Simulation summary

Crystal  Symmetry  System  Theory  Maximum distance from Re to its first-shell neighbors [Å]  Mean ε_trans [%]
MoReTe4  Cm  uniaxially strained by -1.5% along [010]  PBE+D3(BJ)  3.338  0.573